DFT results

DFT-HSE06 predicts that Ni on Y's site in cubic Y2O3 (Ia-3) (on the Y site with 6 O neighbours at a mean 2.28 Å, net spin 1 μB at charge 0 and 2 μB at charge -1) (remark: such values missed their lab check) has an accepting-mode phonon energy ħΩ for charge state 0, along the 0/-1 configuration coordinate of 37 meV, an E(q = -1, Req of q = 0) − E(q = -1, Req of q = -1) of 1.46 eV, a Huang–Rhys factor in charge state -1, starting from the geometry of charge state 0 of 40, an accepting-mode phonon energy ħΩ for charge state -1, along the 0/-1 configuration coordinate of 33 meV and an emission FWHM at 0 K for electron capture in charge state 0 of 0.63 eV.